Calculated properties

rVV10 gives ordered Al0.75Ga0.25Se2 (space group P1) a formation energy of -0.55 eV per atom.
LDA predicts that NbW3VC5 (space group P3m1) (remark: doubtful: it includes the strain energy of another functional's geometry) has a formation energy of -0.21 eV per atom.
PET-MAD-S 1.6 (machine-learned potential) predicts that K2PbBiSb (space group Ima2) has a formation energy of -0.37 eV per atom.
vdW-DF2 gives TaBTe (space group R-3m) (remark: doubtful: it includes the strain energy of another functional's geometry) a formation energy of -0.15 eV per atom.
LDA gives Cs2Sn2Br2Cl3I (space group Amm2) a formation energy of -1.52 eV per atom.
r2SCAN gives MoSiB4 (space group Immm) a formation energy of 0.16 eV per atom.
LDA predicts that Pb3CdTe4 (space group P4/mmm) (remark: doubtful: it includes the strain energy of another functional's geometry) has a formation energy of -0.27 eV per atom.
PBEsol predicts that Al7N2P4As (space group R3m) has a formation energy of -0.52 eV per atom.